Calculated properties

Q: What does DFT (r2SCAN) give for a Ga atom (bonded to 4 O; 3.03 Å from the defect) at interstitial H (charge -1; as a hydroxyl; nearest metals Ga at 2.4 Å, Ga at 2.6 Å, Zn at 2.7 Å, Ga at 3.0 Å and Ga at 3.2 Å) in amorphous oxide of Ga and Zn in the atomic ratio 5:1 (remark: such values missed their lab check; a learned potential made the glass; metals trap two of the electrons; includes a lasting rearrangement of the glass)?
A: The quadrupole coupling C_Q of ⁷¹Ga is -22.4 MHz and the field-gradient asymmetry η is 0.46.

Task: estimate the LAK on r2SCAN geometries result for a Ga atom (bonded to 5 O; 3.63 Å from the defect) at interstitial H (charge +1; as a hydroxyl; nearest metals Zn at 2.3 Å, Zn at 2.4 Å, Zn at 2.6 Å, In at 2.8 Å and Zn at 3.0 Å) in amorphous In-Ga-Zn oxide (In:Ga:Zn = 5:1:3) (remark: such values missed their lab check; a learned potential made the glass).
Answer: quadrupole coupling C_Q of ⁷¹Ga 12.6 MHz

Task: estimate the HSE06 on r2SCAN geometries result for a Ga atom (bonded to 4 O at 1.82 to 1.96 Å) in amorphous oxide of Ga and Zn in the atomic ratio 2:1 (pristine, quenched model 3) (remark: such values missed their lab check; a learned potential made the glass).
Answer: quadrupole coupling C_Q of ⁷¹Ga 18.8 MHz

Q: What does HSE06 on r2SCAN geometries give for a Ga atom (bonded to 4 O at 1.84 to 1.90 Å) in amorphous indium gallium zinc oxide with an atomic ratio of In:Ga:Zn = 2:3:1 (pristine, quenched model 7) (remark: such values missed their lab check; a learned potential made the glass)?
A: The quadrupole coupling C_Q of ⁷¹Ga is -17.8 MHz.

Task: estimate the HSE06 on r2SCAN geometries result for a Ga atom (bonded to 4 O; 2.91 Å from the defect) at an O vacancy with one H 2.7 Å away (charge -1; as H on metal; the missing O was bonded to 1 Ga and 2 Zn; the metals nearest to the vacant site are Ga at 1.4 Å, Zn at 1.8 Å, Ga at 2.9 Å, Zn at 3.4 Å and Ga at 3.7 Å) in a-InGaZnO4 (low density, 5.53 g/cc) (remark: such values missed their lab check; a learned potential made the glass; metals trap two of the electrons, and in HSE06 such forms are almost never as stable as charge +1).
Answer: quadrupole coupling C_Q of ⁷¹Ga -9.4 MHz

Q: What does DFT (r2SCAN) give for a Ga atom (bonded to 4 O; 3.10 Å from the defect) at an O vacancy holding one H (charge +1; as H on metal; the missing O was bonded to 3 Ga; nearest metals Ga at 1.8 Å, Ga at 2.2 Å, Ga at 2.3 Å, Ga at 3.1 Å and Ga at 3.6 Å) in Ga2O3 (amorphous) (remark: such values missed their lab check; a learned potential made the glass)?
A: The quadrupole coupling C_Q of ⁷¹Ga is -12.2 MHz and the field-gradient asymmetry η is 0.73.

Q: What does DFT (r2SCAN) give for a Ga atom (with a share of the trapped electrons; neighbours O at 1.86, 1.89 and 1.94 Å; nearest metal Ga at 2.48 Å; 1.39 Å from the defect) at an O vacancy with one H 2.1 Å away (charge -1; as H on metal; the missing O was bonded to 2 Ga and 1 Zn; the metals nearest to the vacant site are Ga at 1.4 Å, Ga at 1.4 Å, Zn at 2.1 Å, In at 3.1 Å and Zn at 3.1 Å) in amorphous In-Ga-Zn oxide (In:Ga:Zn = 1:1:2) (remark: such values missed their lab check; a learned potential made the glass; metals trap two of the electrons, and in HSE06 such forms are almost never as stable as charge +1)?
A: The quadrupole coupling C_Q of ⁷¹Ga is -20.1 MHz and the field-gradient asymmetry η is 0.28.

Q: What does DFT (r2SCAN) give for a Ga atom (bonded to 4 O; 3.69 Å from the defect) at an O vacancy (charge 0; the missing O was bonded to 1 Ga and 3 Zn; nearest metals Ga at 1.6 Å, Zn at 1.7 Å, Zn at 2.6 Å, Zn at 2.8 Å and Ga at 3.2 Å) in amorphous oxide of Ga and Zn in the atomic ratio 1:5 (remark: such values missed their lab check; a learned potential made the glass)?
A: The quadrupole coupling C_Q of ⁷¹Ga is -12.6 MHz and the field-gradient asymmetry η is 0.49.

Q: What does LAK on r2SCAN geometries give for a Ga atom (bonded to 4 O; 2.55 Å from the defect) at interstitial H (charge +1; as a hydroxyl; nearest metals In at 2.5 Å, Ga at 2.6 Å, In at 2.6 Å, Ga at 2.8 Å and In at 2.8 Å) in amorphous oxide of In and Ga in the atomic ratio 2:1 (remark: such values missed their lab check; a learned potential made the glass)?
A: The quadrupole coupling C_Q of ⁷¹Ga is 21.0 MHz.

Task: estimate the DFT (r2SCAN) result for a Ga atom (bonded to 4 O; 3.38 Å from the defect) at interstitial H (charge +1; as a hydroxyl; nearest metals Ga at 2.2 Å, Ga at 2.4 Å, Ga at 2.5 Å, In at 2.9 Å and Ga at 3.3 Å) in amorphous In-Ga oxide (In:Ga = 1:2) (remark: such values missed their lab check; a learned potential made the glass).
Answer: quadrupole coupling C_Q of ⁷¹Ga 8.6 MHz and field-gradient asymmetry η 0.36

Q: What does DFT (r2SCAN) give for a Ga atom (bonded to 4 O; 3.30 Å from the defect) at interstitial H (charge +1; as a hydroxyl; nearest metals Zn at 2.4 Å, Zn at 2.4 Å, Zn at 2.4 Å, Zn at 2.6 Å and In at 2.7 Å) in amorphous In-Ga-Zn oxide (In:Ga:Zn = 1:1:4) (remark: such values missed their lab check; a learned potential made the glass; includes a lasting rearrangement of the glass)?
A: The quadrupole coupling C_Q of ⁷¹Ga is 15.6 MHz and the field-gradient asymmetry η is 0.46.

Task: estimate the LAK on r2SCAN geometries result for a Ga atom (bonded to 4 O and 1 H; to 5 O without the defect; 1.90 Å from the defect) at an O vacancy holding two H (charge +2; as one H on metal and a hydroxyl; the missing O was bonded to 2 Ga and 1 Zn; nearest metals Ga at 1.8 Å, Ga at 1.9 Å, Zn at 2.6 Å, Ga at 2.9 Å and Ga at 3.7 Å) in amorphous indium gallium zinc oxide with an atomic ratio of In:Ga:Zn = 1:4:1 (remark: such values missed their lab check; a learned potential made the glass).
Answer: quadrupole coupling C_Q of ⁷¹Ga 24.6 MHz

Task: estimate the HSE06 on r2SCAN geometries result for a Ga atom (bonded to 4 O at 1.81 to 1.87 Å) (the higher in coupling of 2 such) in amorphous indium gallium zinc oxide with an atomic ratio of In:Ga:Zn = 3:2:1 (pristine, quenched model 5) (remark: such values missed their lab check; a learned potential made the glass).
Answer: quadrupole coupling C_Q of ⁷¹Ga 13.6 MHz

Task: estimate the HSE06 on r2SCAN geometries result for a Ga atom (bonded to 4 O; 3.73 Å from the defect) at an O vacancy (charge +2; the missing O was bonded to 1 In and 2 Ga; nearest metals In at 2.4 Å, Ga at 2.9 Å, In at 3.3 Å, Ga at 3.4 Å and Ga at 3.5 Å) in amorphous oxide of In and Ga in the atomic ratio 1:1 (remark: such values missed their lab check; a learned potential made the glass; includes a lasting rearrangement of the glass).
Answer: quadrupole coupling C_Q of ⁷¹Ga 8.9 MHz

Task: estimate the DFT (r2SCAN) result for a Ga atom (neighbours O at 1.87, 1.96, 2.03 and 2.04 Å; H at 1.58 Å; nearest metal Zn at 2.93 Å; 1.58 Å from the defect) at an O vacancy holding two H (charge +2; as one H on metal and a hydroxyl; the missing O was bonded to 1 In and 2 Ga; nearest metals Ga at 1.9 Å, Ga at 2.2 Å, In at 2.8 Å, In at 3.4 Å and In at 3.5 Å) in amorphous indium gallium zinc oxide with an atomic ratio of In:Ga:Zn = 3:1:1 (remark: such values missed their lab check; a learned potential made the glass).
Answer: quadrupole coupling C_Q of ⁷¹Ga -29.2 MHz and field-gradient asymmetry η 0.39

Q: What does HSE06 on r2SCAN geometries give for a Ga atom (bonded to 4 O; 2.77 Å from the defect) at interstitial H (charge +1; as a hydroxyl; nearest metals Ga at 2.3 Å, In at 2.4 Å, Ga at 2.5 Å, In at 2.7 Å and Ga at 2.8 Å) in amorphous oxide of In and Ga in the atomic ratio 1:5 (remark: such values missed their lab check; a learned potential made the glass)?
A: The quadrupole coupling C_Q of ⁷¹Ga is 22.2 MHz.